Computed values

monoclinic Cu2ScAlCl8 (C2) by PBEsol+D3(BJ)-ATM → isotropic shear modulus μ (Hill approximation) 8.18 GPa, E_VRH 20.97 GPa, highest phonon frequency at q = 0 for the cell used in the calculation 480.8 1/cm, formation energy referenced to the I-4 phases of CuScCl4 and CuAlCl4 0.940 meV per atom, ν_H 0.282, isotropic aggregate V_P 3.041 km/s
rhombohedral CoCrO3 (R-3) by DFT-PBEsol → isotropic shear modulus μ (Hill approximation) 125.8 GPa, E_VRH 324.7 GPa, ν_H 0.291, isotropic aggregate V_P 8.470 km/s, aggregate shear-wave velocity V_S 4.600 km/s, Debye temperature derived from elastic moduli 737.9 K